Simulation summary

* GeIrTe (P21/c): GGA-PBE density 10.50 g/cm³, energy above competing phases -121 meV/atom, cohesive energy 4.89 eV/atom
* ThRu2P2 (P4/nmm): r²SCAN density 9.95 g/cm³, energy above competing phases 37 meV/atom, cohesive energy 6.16 eV/atom, states at Fermi level 0.46 per eV per atom
* Sr(ClO4)2 (Fddd): r²SCAN+rVV10 density 3.51 g/cm³, energy above competing phases 68 meV/atom, cohesive energy 3.27 eV/atom; vs experiment: Sr(ClO4)2 (phase not stated): density 3 g/cm³ (298 K)
* PdIrF8 (P4212): GGA-PBE density 3.55 g/cm³, energy above competing phases 6 meV/atom, cohesive energy 3.41 eV/atom, states at Fermi level 0.90 per eV per atom
* BaCo2Ge2 (I4/mmm): r²SCAN density 6.79 g/cm³, states at Fermi level 0.30 per eV per atom
* Be2NCl (I-42d): r²SCAN density 2.58 g/cm³, energy above competing phases 164 meV/atom, cohesive energy 4.64 eV/atom
* CsAuBrCl2 (P4/mmm): r²SCAN+rVV10 density 5.22 g/cm³, energy above competing phases 4 meV/atom, cohesive energy 2.96 eV/atom
* RbK2HgF5 (C2/c): r²SCAN+rVV10 density 4.80 g/cm³, cohesive energy 3.36 eV/atom
* KIF (I4/mmm): r²SCAN+rVV10 density 3.80 g/cm³, energy above competing phases 65 meV/atom, cohesive energy 3.00 eV/atom
* Sr2La3Sb3 (P6_3/mcm): GGA-PBE density 5.83 g/cm³, cohesive energy 3.93 eV/atom, states at Fermi level 1.11 per eV per atom
* Fe(HF2)F2 (Cc): r²SCAN+U density 3.38 g/cm³
* NH4HPI3 (P-1): r²SCAN+D4 density 3.27 g/cm³
* NaNbS6 (Cc): r²SCAN density 2.95 g/cm³, energy above competing phases -12 meV/atom, cohesive energy 3.93 eV/atom
* LiBiS2 (Fd-3m): GGA-PBE density 5.32 g/cm³, cohesive energy 3.31 eV/atom
* MgPd5P (P4/mmm): r²SCAN density 9.25 g/cm³, energy above competing phases -65 meV/atom, cohesive energy 4.26 eV/atom, states at Fermi level 0.26 per eV per atom
* Mg2CdBi2 (P3m1): GGA-PBEsol density 6.94 g/cm³, states at Fermi level 0.19 per eV per atom
* ScMnP (Pnma): r²SCAN density 4.73 g/cm³, energy above competing phases 26 meV/atom, cohesive energy 4.65 eV/atom, states at Fermi level 0.26 per eV per atom
* VPSe3 (Cmc2_1): r²SCAN density 4.48 g/cm³, energy above competing phases -54 meV/atom, cohesive energy 3.74 eV/atom
* RbBr3 (Pnma): r²SCAN density 3.74 g/cm³, cohesive energy 2.25 eV/atom
* Cr2Mo2N5 (I4/mmm): r²SCANh density 6.75 g/cm³
* VO2F (P2_1/c): r²SCAN+rVV10 density 3.63 g/cm³, energy above competing phases 57 meV/atom, cohesive energy 5.49 eV/atom
* 2H-BaNiO3: r²SCAN density 6.13 g/cm³, cohesive energy 5.00 eV/atom
* Ca5Ti5Ge2F38 (P-1): r²SCAN+U density 2.79 g/cm³, energy above competing phases -3 meV/atom
* half-Heusler ZrPtPb: GGA-PBE density 11.90 g/cm³, energy above competing phases 14 meV/atom, cohesive energy 5.61 eV/atom